First-principles data

Task: estimate the DFT (r2SCAN) result for Ge4SO7 [No. 146].
Answer: calculated density 6.013 g cm⁻³, mean distance to the closest neighbouring atom 1.916 Å, lattice constant a 7.324 Å, cell length c 7.750 Å and mean distance d_avg of the 6 nearest atoms from the Ge site 2.029 Å

Task: estimate the r2SCAN+D3(BJ) result for C4H6Te2 [No. 43].
Answer: calculated density 2.764 g cm⁻³, mean distance to the closest neighbouring atom 1.302 Å, lattice constant b 37.13 Å, cell length c 5.568 Å and mean radius of the first coordination shell around the tellurium site 1.667 Å

Task: estimate the DFT (PBEsol) result for Ta3Fe2Au [No. 123].
Answer: calculated density 15.87 g cm⁻³, mean distance to the closest neighbouring atom 2.643 Å, lattice constant a 2.892 Å, cell length c 10.66 Å and mean radius of the first coordination shell around the tantalum site 2.787 Å

Q: What does DFT (r2SCAN) give for Al5N2P2Sb [No. 160]?
A: The calculated density is 3.332 g cm⁻³, the mean distance to the closest neighbouring atom is 2.118 Å, the lattice constant a is 3.586 Å, the cell length c is 46.53 Å and the mean radius of the first coordination shell around the aluminum site is 2.154 Å.

Task: estimate the r2SCAN+D3(BJ) result for C2H5F6N2As [No. 14].
Answer: calculated density 2.522 g cm⁻³, mean distance to the closest neighbouring atom 1.365 Å, lattice constant a 7.344 Å, lattice constant b 9.216 Å, cell length c 9.744 Å and angle β between the conventional lattice vectors a and c 100.8 °

Task: estimate the DFT (r2SCAN) result for LaLuO3 [No. 74].
Answer: calculated density 8.105 g cm⁻³, mean distance to the closest neighbouring atom 2.229 Å, lattice constant a 5.934 Å, lattice constant b 8.486 Å, cell length c 5.889 Å and mean distance d_avg of the 6 nearest atoms from the Lu site 2.210 Å

Task: estimate the DFT (r2SCAN) result for MgHgGe2P4 [No. 82].
Answer: calculated density 4.631 g cm⁻³, mean distance to the closest neighbouring atom 2.386 Å, lattice constant a 5.735 Å, cell length c 10.77 Å and mean distance d_avg of the 4 nearest atoms from the Ge site 2.334 Å

Task: estimate the DFT (r2SCAN) result for CuS [No. 15].
Answer: calculated density 4.899 g cm⁻³, mean distance to the closest neighbouring atom 2.248 Å, lattice constant a 5.571 Å, lattice constant b 4.116 Å, cell length c 5.862 Å and angle β between the conventional lattice vectors a and c 105.4 °
In experiments on CuS (hexagonal, P63/mmc), the density is 4.6 g/cm³ (298 K).